Simulation summary

Compound & Symmetry & experiment & Functional & Result \\
\hline
TiMoNi & I4mm & - & r²SCAN+rVV10 & mean atomic volume 14 A^3/atom \\
zinc-blende mercury selenide & - & thermal conductivity 0.01 W/(cm K) (300 K, lattice part) & DFT (PBEsol) & average lattice thermal conductivity at room temperature 1.475 W m⁻¹ K⁻¹; mean phonon thermal conductivity κ$_{ph}$ at room temperature, excluding phonon-isotope scattering 1.478 W m⁻¹ K⁻¹ \\